DFT results

| Compound | Theory | Hirshfeld charge on the Os in the first reactant [e] | H-Ge distance (reacting bond in the second reactant) [Å] | H-Ge Mayer bond order (reacting bond in the second reactant) |
|---|---|---|---|---|
| gas-phase reaction between OsO4 and GeH4 yielding the addition product OsO2(GeH3O)(OH) | ωB97X-D3(BJ) | 0.97 | 1.53 | 0.96 |